C₂H₁₂Ga₂N₂ (P2₁/c, #14)
functional: HSE06+D3(BJ)
calculated direct gap E_g,dir: 6.096 eV

PtHfSr₂O₆ (Fm-3m, #225), at 5 GPa
functional: DD-RSH-CAM
calculated direct gap E_g,dir: 5.009 eV
median ħω of optical transitions: 10.68 eV

Ba2Lu2S5 (Ima2)
functional: HSE06
calculated direct gap E_g,dir: 2.885 eV

InCrO₄ (P-3m1, #164), on the lattice of MoInO4
functional: HSE06
calculated direct gap E_g,dir: 3.882 eV

C₃I₃N₃ (R-3c, #167)
functional: r²SCAN50+SOC
calculated direct gap E_g,dir: 6.144 eV

In₄BP₅ (I-4m2, #119)
functional: SCAN+rVV10
calculated direct gap E_g,dir: 0.486 eV

C₆H₁₄Cl₂N₂O₂Zn (P-1, #2), at 3 GPa
functional: HSE06+D3(BJ)
calculated direct gap E_g,dir: 5.681 eV

Al₇P₆Sb (Cm, #8)
functional: BEEF-vdW
calculated direct gap E_g,dir: 0.794 eV

guanajuatite (Bi₂Se₃), -0.75% biaxial strain in the (001) plane
functional: evGW0@r²SCAN
calculated direct gap E_g,dir: 1.489 eV
measured: unstrained Bi2Se3 (tetradymite, R-3m): band gap 0.27 eV (298 K)

NaS (Cmce), +2.25% shear strain between [100] and [010]
functional: HSE06
calculated direct gap E_g,dir: 3.088 eV
directional harmonic mean hole mass ⟨1/m_h*⟩⁻¹: 1.470 m_0
strain energy: 0.256 meV atom⁻¹
σ_shear: 0.163 GPa

C₂H₂N₂S (Pnma, #62)
functional: HSE06+D3(BJ)
calculated direct gap E_g,dir: 3.212 eV

alpha-SnO, +2.4% shear strain between [001] and [110]
functional: HISS
calculated direct gap E_g,dir: 2.955 eV
measured: unstrained SnO (P4/nmm): smallest direct gap 2.27 eV

Al₂Se₃S₂ (Cm, #8)
functional: MGGAC
calculated direct gap E_g,dir: 2.860 eV

BiTaLi₆O₈ (Fmm2, #42), -1% uniaxial strain along [010]
functional: HSE06
calculated direct gap E_g,dir: 3.921 eV
strain energy: 0.457 meV atom⁻¹
tension-positive uniaxial stress: -1.498 GPa

Cs2K2HfS4 (C222)
functional: evGW@r²SCAN
calculated direct gap E_g,dir: 5.217 eV

perovskite ScYO₃, +1% uniaxial strain along [100]
functional: PBEsol
calculated direct gap E_g,dir: 4.440 eV